First-principles data

## Ca1 Hf1 Li2 Se5 Sr1 (space group Cm, No. 8)
PBEsol results
volume: 22.8 Å³ per atom

## D022 NbAl₃, ε_biax = -2.4% in the (110) plane
r2SCAN+D3(BJ) results
volume: 14.9 Å³ per atom